With SevenNet-0 (machine-learned potential), we obtain for Pb2SeSO6 (Pm, #6) a V/N of 16.2 Å^3/atom.
With WC, we obtain for Al2RuFeO6 (R3, #146) a magnetic moment per atom of 0.32 μB/atom.
With revTPSS, we obtain for TiTa2NbC4 (C2/m, #12) (+2% axial strain in the [100] direction) an electronic DOS in a window of about ±0.2 eV centered on the Fermi energy of 0.323 states/eV per atom.
Calculations on HfVSi8C10 (Cm) with PET-OMat-S (machine-learned potential) yield a GH of 114.7 GPa and a Hill Young's modulus EH of 287.1 GPa.
Calculations on ordered Mg0.2Zn0.8O (R3m, #160) (under an applied pressure of 10 GPa) with GGA-PBE yield a V/N of 11.6 Å^3/atom.
With r²SCAN, we obtain for Au3Ag2In2Sn3 (Pm, #6) (under an applied pressure of 3 GPa) a longest Sn bond length in the first coordination shell of 3.715 Å and a volume strain εV of -3.936 %.
With GGA-PBEsol, we obtain for Sc2AlN3 (P-3m1) (+3% uniaxial strain along [1-100]) a V/N of 10.4 Å^3/atom.
With PBE0, we obtain for HfTiSn3S5Se5 (P3m1, #156) ((0001)-plane biaxial strain: -2.25%, cell clamped out of plane) (remark: doubtful: it includes the strain energy of another functional's geometry) a total energy per atom referenced to zero strain of 24.49 meV per atom.